Simulation summary

With DD-PBE0 on HSE06 geometries, we obtain for the Hf_Al-N_O complex in corundum (aluminum oxide) (spin-1/2 center with charge +1 and roughly C1 symmetry) a spin population summed over all Al atoms of 0.01 electrons, a spin population summed over all Hf atoms of 0.01 electrons, a spin population summed over all N atoms of 0.83 electrons and a spin population summed over all O atoms of 0.14 electrons.
Calculations on the Mg_Al-Zn_Al complex in aluminum nitride (q = 0, S = 1, approx. Cs point group) with DD-PBE0 on HSE06 geometries yield a spin population summed over all Al atoms of 0.00 electrons, a spin population summed over all Mg atoms of 0.01 electrons, a spin population summed over all N atoms of 1.89 electrons and a spin population summed over all Zn atoms of 0.10 electrons.